Calculated properties

Q: What does DFT-PBEsol give for cubic Ba2 Bi1 O6 Sc1 (space group Fm-3m)?
A: The calculated least direct gap is 1.97 eV.

Task: estimate the DFT-r2SCAN result for Zr5Ge3O16 (space group C2).
Answer: shear modulus 79 GPa and Young's modulus 211 GPa

Task: estimate the DFT-r2SCAN result for monoclinic Bi1 Co3 Ge2 Ta1 Ti1 V1 (space group Cm).
Answer: shear modulus 88 GPa and Young's modulus 225 GPa

Task: estimate the DFT-r2SCAN result for eulytine (Bi4Si3O12).
Answer: shear modulus 56 GPa and Young's modulus 130 GPa

Q: What does DFT-PBEsol give for cubic Mo1 V1 (space group Pm-3m)?
A: The shear modulus is 75 GPa and the Young's modulus is 204 GPa.

Q: What does DFT-r2SCAN give for hexagonal Fe3 Mn3 Si2 Zr4 (space group P-6m2)?
A: The bulk modulus is 116 GPa.

Q: What does DFT-r2SCAN give for the (20-21) surface of YHfRe3Os (space group P63mc)?
A: The surface energy is 2.71 J/m².

Q: What does DFT-HSE06 give for orthorhombic Ba4 O8 Pd2 Sn1 (space group Immm)?
A: The calculated least direct gap is 2.10 eV, the calculated band gap with spin-orbit coupling is 1.57 eV, the density is 6.96 g/cm³ and the energy above competing phases is 44 meV/atom.

Task: estimate the DFT-HSE06 result for 3R-AgRhO2.
Answer: energy of formation -0.69 eV per atom

Task: estimate the r2SCAN+rVV10 result for the (21-30) surface of TlIn7N8 (space group P3m1).
Answer: surface energy 1.64 J/m²

Task: estimate the DFT-r2SCAN result for a (011)-oriented triclinic Cl1 In7 Mo1 P15 Sn4 Zn4 surface (space group P1).
Answer: surface energy 0.65 J/m²

Q: What does r2SCAN+rVV10 give for tetragonal Al1 Ba2 Li1 Si2 (space group P-4m2)?
A: The surface energy of the lowest termination of the easiest face is 0.35 J/m² and the work function of the lowest termination of the easiest face is 1.85 eV.

Task: estimate the DFT-r2SCAN result for orthorhombic Ge1 Pt1 S1 (space group Pca21).
Answer: net moment 0.00 μB per atom

Q: What does DFT-r2SCAN give for a (0001)-oriented hexagonal Nb2 P1 Se2 surface (space group P63/mmc)?
A: The work function is 5.78 eV.

Q: What does DFT-HSE06 give for tetragonal Al1 Nb1 O6 Ti1 (space group I4)?
A: The calculated least direct gap is 4.54 eV.

Task: estimate the DFT-PBEsol result for a (01-2)-oriented triclinic Al3 Ga5 O14 Ti1 surface (space group P1).
Answer: surface energy 1.20 J/m²